Relaxed structures from a DFT study of ZnEt2 adsorbed on GaN(10-10), with one NH2 on each top Ga and one H on each top N

They can include metastable forms and reference structures, such as a clean host or a free molecule. Learned potentials proposed many of the starting structures, and made any amorphous part.

A slab (C4Ga48H46N60Zn), relaxed in r2SCAN+rVV10 with the first 72 atoms held:
159
Lattice="10.8451 0 0 -4.9375 9.0948 0 0 0 38" pbc="T T F"
H 2.153 0.94 5
H 4.947 2.454 5.001
H 7.739 3.969 5
H -0.313 5.485 5.001
H 2.476 7.003 5
H 5.271 8.517 5.001
H 4.32 0.944 5.148
H 7.113 2.458 5.148
H -0.94 3.975 5.149
H 1.854 5.49 5.149
H 4.644 7.007 5.148
H -3.407 8.523 5.148
N 1.445 0.383 5.471
N 4.237 1.899 5.471
N 7.03 3.414 5.471
N -1.023 4.93 5.472
N 1.769 6.446 5.472
N 4.561 7.962 5.471
H 8.385 1.216 6.479
H 0.332 2.733 6.479
H 3.125 4.248 6.479
H 5.918 5.764 6.479
H -2.135 7.279 6.479
H 0.656 8.796 6.479
Ga 1.394 0.711 7.309
Ga 4.186 2.227 7.309
Ga 6.979 3.743 7.309
Ga -1.074 5.258 7.309
Ga 1.718 6.775 7.31
Ga 4.51 8.29 7.309
N 8.537 0.934 7.448
N 0.484 2.45 7.448
N 3.276 3.966 7.448
N 6.068 5.481 7.448
N -1.985 6.997 7.448
N 0.807 8.513 7.448
Ga 6.809 0.778 8.312
N 3.084 0.95 8.274
Ga -1.244 2.294 8.312
N 5.876 2.466 8.274
Ga 1.548 3.81 8.312
N 8.668 3.982 8.274
Ga 4.341 5.326 8.312
N 0.615 5.498 8.275
Ga -3.712 6.841 8.312
N 3.407 7.013 8.274
Ga -0.92 8.357 8.312
N 6.199 8.529 8.274
N 7.122 0.198 10.128
Ga 2.789 1.514 10.105
N -0.93 1.714 10.127
Ga 5.582 3.03 10.106
N 1.862 3.23 10.127
Ga 8.374 4.546 10.106
N 4.654 4.745 10.127
Ga 0.321 6.062 10.106
N -3.399 6.261 10.127
Ga 3.113 7.577 10.106
N -0.607 7.777 10.128
Ga 5.905 9.093 10.105
Ga 5.421 0.001 11.048
N 1.697 0.198 11.031
Ga 8.213 1.517 11.047
N 4.489 1.714 11.031
Ga 0.16 3.033 11.048
N 7.282 3.229 11.032
Ga 2.952 4.549 11.048
N -0.771 4.745 11.031
Ga 5.745 6.064 11.048
N 2.021 6.261 11.031
Ga -2.309 7.58 11.048
N 4.813 7.777 11.031
Ga 1.393 0.758 12.862
N 8.517 0.955 12.877
Ga 4.188 2.275 12.861
N 0.464 2.471 12.875
Ga 6.981 3.79 12.865
N 3.256 3.987 12.873
Ga -1.074 5.307 12.865
N 6.049 5.5 12.872
Ga 1.717 6.822 12.867
N -2.004 7.019 12.877
Ga 4.507 8.338 12.864
N 0.787 8.533 12.881
Ga 6.82 0.755 13.802
N 3.098 0.952 13.777
Ga -1.235 2.274 13.8
N 5.89 2.468 13.781
Ga 1.554 3.792 13.793
N -2.161 3.989 13.79
Ga 4.349 5.305 13.794
N 0.624 5.507 13.794
Ga 7.137 6.818 13.794
N 3.417 7.019 13.794
Ga -0.912 8.332 13.803
N 6.209 8.533 13.783
Ga 10.832 0.016 15.601
N 7.123 0.189 15.637
Ga 2.78 1.542 15.589
N 9.907 1.711 15.627
Ga 5.57 3.052 15.597
N 1.85 3.232 15.612
Ga 8.364 4.566 15.61
N 4.649 4.749 15.614
Ga 0.317 6.072 15.619
N 7.436 6.259 15.618
Ga 3.115 7.59 15.619
N -0.612 7.768 15.644
N 1.716 0.183 16.46
N 4.501 1.688 16.467
N 7.292 3.207 16.47
N -0.755 4.718 16.504
N 2.044 6.227 16.499
N 4.838 7.752 16.497
Ga 8.224 1.49 16.589
Ga 0.177 2.985 16.592
Ga 2.975 4.49 16.584
Ga 5.755 6.02 16.598
Ga -2.315 7.557 16.569
Ga 0.489 9.077 16.575
H 1.558 0.566 17.399
H 4.324 2.074 17.404
H 7.117 3.569 17.414
H 4.648 8.129 17.433
H -0.886 5.034 17.468
H 1.843 6.482 17.467
N 0.573 2.318 18.302
N 3.368 3.788 18.28
N 6.082 5.327 18.317
N 8.572 0.935 18.359
N -2.209 7.059 18.398
N 0.7 8.608 18.404
H -2.69 6.17 18.533
H -0.036 1.569 18.608
H 2.656 3.11 18.55
H 5.38 4.628 18.555
H 1.627 8.26 18.626
H 7.718 0.682 18.842
H 8.961 1.694 18.91
H 0.909 5.099 18.902
H 5.496 0.327 18.996
H 0.604 3.004 19.049
H 3.366 4.48 19.022
H -2.746 7.724 18.951
H 6.072 6.006 19.071
H 2.901 0.755 19.336
Zn -0.486 7.226 19.739
C 0.677 5.602 19.852
H 2.628 6.611 19.928
H 4.276 1.421 20.198
C 3.356 0.838 20.334
H 0.15 4.85 20.454
C 1.994 5.966 20.554
H 2.61 5.1 20.834
H 2.683 1.484 20.914
C -1.309 8.569 20.98
H -2.264 8.144 21.325
H 1.815 6.527 21.475
H -0.731 8.718 21.898

A slab (C4Ga48H46N60Zn), relaxed in r2SCAN+rVV10 with the first 72 atoms held:
159
Lattice="10.8451 0 0 -4.9375 9.0948 0 0 0 38" pbc="T T F"
H 2.153 0.94 5
H 4.947 2.454 5.001
H 7.739 3.969 5
H -0.313 5.485 5.001
H 2.476 7.003 5
H 5.271 8.517 5.001
H 4.32 0.944 5.148
H 7.113 2.458 5.148
H -0.94 3.975 5.149
H 1.854 5.49 5.149
H 4.644 7.007 5.148
H -3.407 8.523 5.148
N 1.445 0.383 5.471
N 4.237 1.899 5.471
N 7.03 3.414 5.471
N -1.023 4.93 5.472
N 1.769 6.446 5.472
N 4.561 7.962 5.471
H 8.385 1.216 6.479
H 0.332 2.733 6.479
H 3.125 4.248 6.479
H 5.918 5.764 6.479
H -2.135 7.279 6.479
H 0.656 8.796 6.479
Ga 1.394 0.711 7.309
Ga 4.186 2.227 7.309
Ga 6.979 3.743 7.309
Ga -1.074 5.258 7.309
Ga 1.718 6.775 7.31
Ga 4.51 8.29 7.309
N 8.537 0.934 7.448
N 0.484 2.45 7.448
N 3.276 3.966 7.448
N 6.068 5.481 7.448
N -1.985 6.997 7.448
N 0.807 8.513 7.448
Ga 6.809 0.778 8.312
N 3.084 0.95 8.274
Ga -1.244 2.294 8.312
N 5.876 2.466 8.274
Ga 1.548 3.81 8.312
N 8.668 3.982 8.274
Ga 4.341 5.326 8.312
N 0.615 5.498 8.275
Ga -3.712 6.841 8.312
N 3.407 7.013 8.274
Ga -0.92 8.357 8.312
N 6.199 8.529 8.274
N 7.122 0.198 10.128
Ga 2.789 1.514 10.105
N -0.93 1.714 10.127
Ga 5.582 3.03 10.106
N 1.862 3.23 10.127
Ga 8.374 4.546 10.106
N 4.654 4.745 10.127
Ga 0.321 6.062 10.106
N -3.399 6.261 10.127
Ga 3.113 7.577 10.106
N -0.607 7.777 10.128
Ga 5.905 9.093 10.105
Ga 5.421 0.001 11.048
N 1.697 0.198 11.031
Ga 8.213 1.517 11.047
N 4.489 1.714 11.031
Ga 0.16 3.033 11.048
N 7.282 3.229 11.032
Ga 2.952 4.549 11.048
N -0.771 4.745 11.031
Ga 5.745 6.064 11.048
N 2.021 6.261 11.031
Ga -2.309 7.58 11.048
N 4.813 7.777 11.031
Ga 1.395 0.758 12.861
N 8.516 0.955 12.874
Ga 4.189 2.275 12.863
N 0.464 2.471 12.873
Ga 6.979 3.791 12.865
N 3.256 3.985 12.872
Ga -1.075 5.307 12.866
N 6.049 5.503 12.878
Ga 1.716 6.822 12.865
N -2.005 7.018 12.881
Ga 4.509 8.338 12.862
N 0.788 8.534 12.877
Ga 6.818 0.757 13.799
N 3.099 0.952 13.779
Ga 9.607 2.276 13.793
N 5.891 2.472 13.789
Ga 1.556 3.79 13.794
N -2.167 3.991 13.793
Ga 4.345 5.303 13.794
N 0.624 5.504 13.794
Ga 7.14 6.817 13.803
N 3.417 7.018 13.785
Ga -0.909 8.334 13.802
N -4.632 8.531 13.778
Ga -0.014 0.026 15.59
N 7.116 0.194 15.627
Ga 2.78 1.538 15.594
N 9.902 1.716 15.611
Ga 5.571 3.05 15.607
N 1.857 3.233 15.613
Ga -2.475 4.558 15.618
N 4.644 4.743 15.617
Ga 0.323 6.075 15.619
N 7.442 6.255 15.644
Ga 3.105 7.594 15.605
N -0.607 7.769 15.637
N 1.708 0.176 16.464
N 4.501 1.69 16.468
N 7.297 3.204 16.5
N -0.748 4.712 16.499
N 2.046 6.235 16.498
N 4.834 7.76 16.468
Ga 8.227 1.472 16.59
Ga 0.182 2.974 16.584
Ga 2.962 4.504 16.597
Ga 5.742 6.037 16.569
Ga -2.303 7.566 16.577
Ga 0.496 9.069 16.59
H 1.53 0.569 17.398
H 4.324 2.053 17.412
H 1.852 6.612 17.433
H 4.686 8.137 17.41
H 7.165 3.517 17.465
H -0.947 4.968 17.467
N 8.619 0.826 18.305
N 0.564 2.269 18.282
N 3.285 3.803 18.314
N 5.838 5.521 18.397
N -2.111 7.104 18.406
N 0.84 8.503 18.357
H -0.169 1.61 18.548
H 2.583 3.104 18.549
H 5.368 4.622 18.514
H 8.044 0.047 18.605
H -1.188 6.757 18.648
H -0.019 8.275 18.844
H 6.192 0.156 18.904
H -1.916 3.594 18.886
H 5.271 6.174 18.933
H 0.573 2.963 19.022
H -2.271 7.905 19.011
H 8.612 1.511 19.054
H 3.279 4.477 19.072
H -4.54 8.481 19.318
Zn 7.534 5.699 19.745
C -2.163 4.066 19.849
H -0.211 5.064 19.997
H 4.955 7.725 20.146
C 5.953 8.153 20.307
H 8.138 3.298 20.416
C -0.856 4.396 20.587
H -0.248 3.518 20.845
H 5.782 9.072 20.884
C 6.906 7.156 20.972
H -3.052 7.699 21.327
H -1.052 4.923 21.524
H 6.44 6.769 21.885

A slab (C4Ga48H46N60Zn), relaxed in r2SCAN+rVV10 with the first 72 atoms held:
159
Lattice="10.8451 0 0 -4.9375 9.0948 0 0 0 38" pbc="T T F"
H 2.153 0.94 5
H 4.947 2.454 5.001
H 7.739 3.969 5
H -0.313 5.485 5.001
H 2.476 7.003 5
H 5.271 8.517 5.001
H 4.32 0.944 5.148
H 7.113 2.458 5.148
H -0.94 3.975 5.149
H 1.854 5.49 5.149
H 4.644 7.007 5.148
H -3.407 8.523 5.148
N 1.445 0.383 5.471
N 4.237 1.899 5.471
N 7.03 3.414 5.471
N -1.023 4.93 5.472
N 1.769 6.446 5.472
N 4.561 7.962 5.471
H 8.385 1.216 6.479
H 0.332 2.733 6.479
H 3.125 4.248 6.479
H 5.918 5.764 6.479
H -2.135 7.279 6.479
H 0.656 8.796 6.479
Ga 1.394 0.711 7.309
Ga 4.186 2.227 7.309
Ga 6.979 3.743 7.309
Ga -1.074 5.258 7.309
Ga 1.718 6.775 7.31
Ga 4.51 8.29 7.309
N 8.537 0.934 7.448
N 0.484 2.45 7.448
N 3.276 3.966 7.448
N 6.068 5.481 7.448
N -1.985 6.997 7.448
N 0.807 8.513 7.448
Ga 6.809 0.778 8.312
N 3.084 0.95 8.274
Ga -1.244 2.294 8.312
N 5.876 2.466 8.274
Ga 1.548 3.81 8.312
N 8.668 3.982 8.274
Ga 4.341 5.326 8.312
N 0.615 5.498 8.275
Ga -3.712 6.841 8.312
N 3.407 7.013 8.274
Ga -0.92 8.357 8.312
N 6.199 8.529 8.274
N 7.122 0.198 10.128
Ga 2.789 1.514 10.105
N -0.93 1.714 10.127
Ga 5.582 3.03 10.106
N 1.862 3.23 10.127
Ga 8.374 4.546 10.106
N 4.654 4.745 10.127
Ga 0.321 6.062 10.106
N -3.399 6.261 10.127
Ga 3.113 7.577 10.106
N -0.607 7.777 10.128
Ga 5.905 9.093 10.105
Ga 5.421 0.001 11.048
N 1.697 0.198 11.031
Ga 8.213 1.517 11.047
N 4.489 1.714 11.031
Ga 0.16 3.033 11.048
N 7.282 3.229 11.032
Ga 2.952 4.549 11.048
N -0.771 4.745 11.031
Ga 5.745 6.064 11.048
N 2.021 6.261 11.031
Ga -2.309 7.58 11.048
N 4.813 7.777 11.031
Ga 1.395 0.759 12.863
N 8.518 0.955 12.872
Ga 4.188 2.275 12.862
N 0.465 2.471 12.876
Ga 6.98 3.792 12.864
N 3.256 3.986 12.876
Ga -1.074 5.306 12.864
N 6.048 5.501 12.877
Ga 1.718 6.822 12.865
N -2.005 7.017 12.877
Ga 4.51 8.338 12.862
N 0.785 8.532 12.879
Ga 6.819 0.758 13.793
N 3.099 0.954 13.782
Ga 9.608 2.272 13.796
N 5.89 2.472 13.784
Ga 1.556 3.789 13.798
N -2.163 3.989 13.79
Ga 4.347 5.303 13.8
N 0.625 5.504 13.791
Ga 7.139 6.817 13.799
N 3.42 7.018 13.785
Ga -0.914 8.332 13.802
N -4.633 8.532 13.781
Ga -0.01 0.018 15.598
N 7.121 0.194 15.616
Ga 2.783 1.54 15.597
N 9.902 1.708 15.617
Ga 5.576 3.054 15.602
N 1.853 3.231 15.622
Ga -2.477 4.562 15.61
N 4.643 4.744 15.627
Ga 0.322 6.075 15.614
N 7.439 6.256 15.629
Ga 3.11 7.593 15.605
N -0.616 7.767 15.639
N 1.718 0.18 16.469
N 4.509 1.694 16.474
N 7.302 3.202 16.485
N -0.751 4.716 16.499
N 2.045 6.237 16.49
N 4.837 7.752 16.483
Ga 8.222 1.476 16.587
Ga 0.173 2.977 16.588
Ga 2.957 4.508 16.599
Ga 5.749 6.024 16.594
Ga -2.309 7.556 16.576
Ga 0.501 9.072 16.569
H 1.536 0.573 17.402
H 4.335 2.054 17.419
H 7.12 3.568 17.425
H 1.859 6.614 17.427
H 4.655 8.129 17.42
H -0.898 5.019 17.464
N 8.536 0.805 18.321
N 0.503 2.247 18.287
N 3.276 3.851 18.335
N 6.06 5.347 18.328
N 0.804 8.399 18.304
N -2.186 7.059 18.429
H -0.227 1.58 18.533
H -2.721 6.193 18.534
H -0.016 7.832 18.515
H 7.827 0.125 18.585
H 2.598 3.132 18.581
H 5.343 4.66 18.564
H -2.735 7.76 18.925
H 5.756 0.016 19.027
H 0.526 2.93 19.037
H 8.55 1.506 19.055
H 3.215 4.55 19.068
H 6.033 6.042 19.067
H 0.531 5.145 19.233
H 3.351 0.663 19.336
H -0.929 4.41 19.871
C -0.112 5.099 20.127
H 1.9 0.269 20.248
C 2.952 0.556 20.352
Zn -0.861 6.886 20.38
H 2.95 1.559 20.79
H 1.107 3.542 21.125
C -1.189 8.641 21.184
C 0.696 4.543 21.307
H -0.201 9.061 21.413
H 1.539 5.194 21.552
H 0.085 4.472 22.209
H -1.668 8.516 22.161

A slab (Ga48H36N60), relaxed in r2SCAN+rVV10 with the first 72 atoms held:
144
Lattice="10.8451 0 0 -4.9375 9.0948 0 0 0 31" pbc="T T F"
H 2.153 0.94 5
H 4.947 2.454 5.001
H 7.739 3.969 5
H -0.313 5.485 5.001
H 2.476 7.003 5
H 5.271 8.517 5.001
H 4.32 0.944 5.148
H 7.113 2.458 5.148
H -0.94 3.975 5.149
H 1.854 5.49 5.149
H 4.644 7.007 5.148
H -3.407 8.523 5.148
N 1.445 0.383 5.471
N 4.237 1.899 5.471
N 7.03 3.414 5.471
N -1.023 4.93 5.472
N 1.769 6.446 5.472
N 4.561 7.962 5.471
H 8.385 1.216 6.479
H 0.332 2.733 6.479
H 3.125 4.248 6.479
H 5.918 5.764 6.479
H -2.135 7.279 6.479
H 0.656 8.796 6.479
Ga 1.394 0.711 7.309
Ga 4.186 2.227 7.309
Ga 6.979 3.743 7.309
Ga -1.074 5.258 7.309
Ga 1.718 6.775 7.31
Ga 4.51 8.29 7.309
N 8.537 0.934 7.448
N 0.484 2.45 7.448
N 3.276 3.966 7.448
N 6.068 5.481 7.448
N -1.985 6.997 7.448
N 0.807 8.513 7.448
Ga 6.809 0.778 8.312
N 3.084 0.95 8.274
Ga -1.244 2.294 8.312
N 5.876 2.466 8.274
Ga 1.548 3.81 8.312
N 8.668 3.982 8.274
Ga 4.341 5.326 8.312
N 0.615 5.498 8.275
Ga -3.712 6.841 8.312
N 3.407 7.013 8.274
Ga -0.92 8.357 8.312
N 6.199 8.529 8.274
N 7.122 0.198 10.128
Ga 2.789 1.514 10.105
N -0.93 1.714 10.127
Ga 5.582 3.03 10.106
N 1.862 3.23 10.127
Ga 8.374 4.546 10.106
N 4.654 4.745 10.127
Ga 0.321 6.062 10.106
N -3.399 6.261 10.127
Ga 3.113 7.577 10.106
N -0.607 7.777 10.128
Ga 5.905 9.093 10.105
Ga 5.421 0.001 11.048
N 1.697 0.198 11.031
Ga 8.213 1.517 11.047
N 4.489 1.714 11.031
Ga 0.16 3.033 11.048
N 7.282 3.229 11.032
Ga 2.952 4.549 11.048
N -0.771 4.745 11.031
Ga 5.745 6.064 11.048
N 2.021 6.261 11.031
Ga -2.309 7.58 11.048
N 4.813 7.777 11.031
Ga 1.395 0.759 12.864
N 8.516 0.955 12.876
Ga 4.187 2.275 12.864
N 0.463 2.471 12.877
Ga 6.979 3.791 12.864
N 3.255 3.987 12.877
Ga -1.074 5.307 12.864
N 6.048 5.502 12.877
Ga 1.718 6.823 12.864
N -2.005 7.018 12.876
Ga 4.51 8.339 12.863
N 0.787 8.534 12.877
Ga 6.816 0.757 13.8
N 3.096 0.956 13.785
Ga 9.608 2.272 13.8
N 5.888 2.472 13.785
Ga 1.555 3.788 13.8
N -2.164 3.988 13.786
Ga 4.347 5.304 13.8
N 0.628 5.503 13.786
Ga 7.139 6.819 13.8
N 3.42 7.019 13.785
Ga -0.913 8.335 13.799
N -4.633 8.535 13.785
Ga -0.009 0.018 15.604
N 7.112 0.195 15.627
Ga 2.783 1.534 15.604
N 9.905 1.71 15.627
Ga 5.576 3.05 15.604
N 1.852 3.226 15.628
Ga -2.478 4.565 15.605
N 4.644 4.742 15.627
Ga 0.315 6.081 15.604
N 7.435 6.258 15.627
Ga 3.107 7.598 15.604
N -0.618 7.773 15.627
N 1.717 0.174 16.483
N 4.509 1.69 16.483
N 7.302 3.206 16.484
N -0.751 4.721 16.484
N 2.041 6.238 16.482
N 4.833 7.754 16.483
Ga 8.219 1.478 16.59
Ga 0.166 2.994 16.59
Ga 2.958 4.511 16.59
Ga 5.749 6.026 16.59
Ga -2.304 7.541 16.59
Ga 0.489 9.057 16.589
H 1.538 0.544 17.423
H 4.33 2.06 17.423
H 7.123 3.576 17.423
H -0.93 5.091 17.423
H 1.862 6.609 17.422
H 4.653 8.124 17.423
N 8.528 0.823 18.332
N 0.475 2.339 18.332
N 3.268 3.858 18.333
N 6.062 5.373 18.332
N -1.994 6.884 18.331
N 0.795 8.398 18.33
H 7.814 0.14 18.583
H -0.239 1.656 18.583
H 2.554 3.176 18.585
H 5.349 4.69 18.585
H -2.709 6.203 18.582
H 0.081 7.715 18.577
H 5.71 0.013 19.055
H 8.507 1.533 19.056
H 0.454 3.05 19.055
H 3.248 4.571 19.055
H 6.043 6.084 19.055
H -2.009 7.594 19.056

The free adsorbate (C4H10Zn), relaxed in r2SCAN+rVV10:
15
C4H10Zn
Zn -0.168 -0.163 0.198
C -1.949 2.089 -0.345
C -1.079 1.449 0.743
H -2.444 2.998 0.009
H -1.362 2.367 -1.224
H -2.734 1.411 -0.689
H -1.69 1.218 1.622
H -0.328 2.168 1.091
C 2.24 -1.806 0.002
C 0.749 -1.769 -0.354
H 2.403 -1.731 1.079
H 2.716 -2.734 -0.33
H 2.789 -0.983 -0.461
H 0.62 -1.885 -1.436
H 0.237 -2.628 0.094
